GeH4 on bare beta-Ga2O3(010), coverage 0.73 per nm², reacted: split into GeH3 (on O) and H (on Ga), 1 Ge-H bond opened / RPBE-D3//r2SCAN+rVV10 (remark: not checked against measurements; the surface is metastable, as it has a lower form; other products may be lower) / reactive adsorption energy from the gas (negative if exothermic) -1.35 eV
H2O2/TiN(100) adsorption system with a bare substrate, coverage 0.86 per nm², reacted: split into 2 × OH (on Ti), 1 O-O bond opened / r2SCAN+rVV10 (remark: this method missed its lab check; other products may be lower) / reactive adsorption energy from the gas (negative if exothermic) -6.07 eV
PH3 on the bare nickel (111) surface, coverage 1.20 per nm², reacted: split into PH (on Ni) and 2 × H (on Ni), 2 P-H bonds opened / rev-vdW-DF2 (remark: the same calculation in r2SCAN+rVV10 missed its lab check; other products may be lower) / reactive adsorption energy from the gas (negative if exothermic) -2.59 eV
2,2,6,6-tetramethyl-3,5-heptanedione (enol) adsorbed on hydroxylated monoclinic HfO2(-111), with 2.3 terminal OH and 2.3 bridging OH per nm², coverage 0.57 per nm², reacted: split into C11H19O2 (on Hf) and H (on O), 1 O-H bond opened / r2SCAN+rVV10 (remark: not checked against measurements; other products may be lower) / reactive adsorption energy from the gas (negative if exothermic) -2.08 eV
SiCl4 adsorbed on Pt(111), with a quarter layer of O in fcc hollows (2×2), coverage 0.94 per nm², reacted: split into SiCl3 (on O and Pt) and Cl (on Pt), 1 Si-Cl bond opened / vdW-DF2 (remark: not checked against measurements; other products may be lower) / reactive adsorption energy from the gas (negative if exothermic) -1.21 eV
HCl on bare TiO2 anatase (001), coverage 0.78 per nm², reacted: split into Cl (on Ti) and H (on O), 1 Cl-H bond opened / RPBE-D3//r2SCAN+rVV10 (remark: not checked against measurements; the real surface's reconstruction is left out; other products may be lower) / reactive adsorption energy from the gas (negative if exothermic) -1.95 eV
AlCl3 on pristine cubic (bixbyite) Y2O3(111), coverage 0.52 per nm², reacted: split into AlCl2 (on O and Y) and Cl (on Y), 1 Al-Cl bond opened / HSE06-D3//r2SCAN+rVV10 (remark: not checked against measurements; counts from the monomer, though the vapour can be largely dimers; other products may be lower) / reactive adsorption energy from the gas (negative if exothermic) -4.76 eV
H adatom on Cl-terminated Ge(111) (one Cl per top-layer Ge atom), coverage 0.80 per nm², reacted: HCl (with Cl from the surface, unbound) / r2SCAN+rVV10 (remark: not checked against measurements; other products may be lower) / reactive adsorption energy from the gas (negative if exothermic) -1.22 eV
Cl2 adsorbed on an α-cristobalite SiO2(101) slab carrying 4.9 Si-CH3 per nm², coverage 0.61 per nm², reacted: split into CH3Cl (with CH3 from the surface, unbound) and Cl (on Si), 1 Cl-Cl bond opened / RPBE-D3//r2SCAN+rVV10 (remark: not checked against measurements; other products may be lower) / reactive adsorption energy from the gas (negative if exothermic) -2.29 eV
atomic H adsorbed on GaN(0001), with H on three in four of the top Ga atoms, coverage 0.95 per nm², reacted: H2 (with H from the surface, unbound) / r2SCAN+rVV10 (remark: not checked against measurements; the slab has an unscreened polarization field; other products may be lower) / reactive adsorption energy from the gas (negative if exothermic) -1.34 eV
AlMe2(OiPr) adsorbed on fluorinated wurtzite ZnO(10-10), with 11.9 F per nm², coverage 0.75 per nm², reacted: split into AlC3H7OF (with F from the surface, on F, O and Zn) and C2H6 (unbound), 2 Al-C bonds opened and 1 C-C bond formed / RPBE-D3//r2SCAN+rVV10 (remark: not checked against measurements; electrons probably enter the slab's conduction band, so it's sensitive to the cell and method; counts from the monomer, though the vapour can be largely dimers; the surface is metastable, as it has a lower form; other products may be lower) / reactive adsorption energy from the gas (negative if exothermic) -3.05 eV
N2O on clean C54-TiSi2(001), coverage 0.64 per nm², reacted: split into N2 (on Ti) and O (on Si and Ti), 1 N-O bond opened / optB88-vdW (remark: not checked against measurements; the thin slab distorts; the surface is metastable, as it has a lower form; other products may be lower) / reactive adsorption energy from the gas (negative if exothermic) -5.41 eV
ClF3 on the bare tungsten (110) surface, coverage 0.88 per nm², reacted: split into Cl (on W) and 3 × F (on W), 3 Cl-F bonds opened / r2SCAN+rVV10 (remark: this method missed its lab check) / reactive adsorption energy from the gas (negative if exothermic) -13.32 eV
N2O on the 2×1 reconstructed Si(100) surface terminated by one Cl per dimer atom, coverage 0.85 per nm², reacted: split into N2 (unbound) and O (on Si), 1 N-O bond opened / RPBE-D3//r2SCAN+rVV10 (remark: not checked against measurements; other products may be lower) / reactive adsorption energy from the gas (negative if exothermic) -4.15 eV
InMe3 adsorbed on Si0.5Ge0.5(100)-(2×1), with one H on each dimer atom, coverage 0.82 per nm², reacted: split into InCH3 (on Ge) and 2 × CH3 (on Si), 2 In-C bonds opened / r2SCAN+rVV10 (remark: not checked against measurements; one random arrangement of the alloy; other products may be lower) / reactive adsorption energy from the gas (negative if exothermic) -0.97 eV
SiH3(NEt2) adsorbed on bare Rh(111), coverage 1.01 per nm², reacted: split into SiC4H10N (on Rh) and 3 × H (on Rh), 3 Si-H bonds opened / rev-vdW-DF2 (remark: the same calculation in r2SCAN+rVV10 missed its lab check) / reactive adsorption energy from the gas (negative if exothermic) -4.18 eV